Simulation summary

ordered MgS₀.₂Se₀.₈ (010) surface (#71), 8.1-Å-thick slab by hybrid DFT (HSE06) => surface formation energy 0.38 J m-2
TaAgRb₂S₄ (010) surface (#70), 16.9-Å-thick slab by r2SCAN+SOC (remark: doubtful: it includes the strain energy of another functional's geometry) => surface formation energy 0.23 J m-2
AlCu₅Ni₆ (001) surface (#71), 5.3-Å-thick slab by r2SCAN+rVV10 => surface formation energy 2.50 J m-2
NiRu₃ (112̄0) surface (#187), 5.3-Å-thick slab by DFT-PBEsol => surface formation energy 3.47 J m-2
SnN2 (Pa-3), (001) surface, 10.2 Å film by HSE12s (remark: doubtful: it includes the strain energy of another functional's geometry) => surface formation energy 1.72 J m-2
Al₅PdY₃ (101̄0) surface (#189), 18.1-Å-thick slab by DFT (r2SCAN) => surface formation energy 1.50 J m-2
In₄Ag (110) surface (#139), 9.3-Å-thick slab by SCAN+rVV10 (remark: doubtful: it includes the strain energy of another functional's geometry) => surface formation energy 0.51 J m-2
Al₅TaTi₄ (110) surface (#123), 4.0-Å-thick slab by hybrid DFT (HSE06) (remark: doubtful: it includes the strain energy of another functional's geometry) => surface formation energy 1.89 J m-2
NiRh₄ (001) surface (#71), 13.2-Å-thick slab by MS0 (remark: doubtful: it includes the strain energy of another functional's geometry) => surface formation energy 2.75 J m-2
BiAgRb₂Cl₆ (100) surface (#87), 14.6-Å-thick slab by DFT-PBEsol => surface formation energy 0.19 J m-2
MgCsBr₃ (101̄0) surface (#194), 19.6-Å-thick slab by DFT (r2SCAN) => surface formation energy 0.11 J m-2
CsCl-type AlDy (110) surface, 5.0-Å-thick slab by DFT (LDA) (remark: doubtful: it includes the strain energy of another functional's geometry) => surface formation energy 1.04 J m-2